Computed values

| compound | system | functional | remark | quadrupole coupling C_Q of ¹⁷O [MHz] |
|---|---|---|---|---|
| amorphous In-Ga-Zn-O (In:Ga:Zn = 1:2:1) | O atom (bonded to 1 In, 1 Ga and 2 Zn; to 1 In, 1 Ga and 1 Zn without the defect; 3.91 Å from the defect) at an O vacancy holding two H (charge 0; as two H on metals; the missing O was bonded to 2 Ga and 1 Zn; nearest metals Ga at 1.7 Å, Zn at 2.6 Å, Ga at 2.6 Å, Ga at 3.1 Å and Ga at 3.1 Å) | LAK on r2SCAN geometries | such values missed their lab check; a learned potential made the glass; includes a lasting rearrangement of the glass | 4.26 |